DFT results

At the r2SCAN+rVV10 level, a free-standing (011) film of 8 cation layers cut from monoclinic (P21/c) HfO2 (with 2 H2O taken up on each face per 37 Å² cell) (remark: not checked against measurements) shows a relative energy (references: bulk monoclinic P21/c and free H₂O, 0 K) of 81.0 meV per cation. According to one-shot HSE06 on r2SCAN+rVV10 orbitals and geometries, a free-standing (100) film of 6 cation layers cut from polar orthorhombic (Pca21) Hf0.5Zr0.5O2 (polar axis c, Hf and Zr in alternate planes, with 3 H2O taken up on each face per 26 Å² cell) (remark: not checked against measurements) has a relative energy (references: bulk monoclinic P21/c and free H₂O, 0 K) of -15.3 meV per cation and an E(parent bulk) − E(monoclinic P21/c bulk) of 66.1 meV per cation.